Calculations on NaNbS3 (R-3, rhombohedral) with r2SCAN yield a lowest optical phonon at the zone centre (negative if imaginary) of 70.70 cm⁻¹, a mean electronic relative permittivity of 7.556 and a long-wavelength refractive index (mean over directions) of 2.749.

With HSE06, we obtain for BaAg2Si2 (I4/mmm, tetragonal) (+2% (110) biaxial strain) a lowest optical phonon at the zone centre (negative if imaginary) of 65.37 cm⁻¹.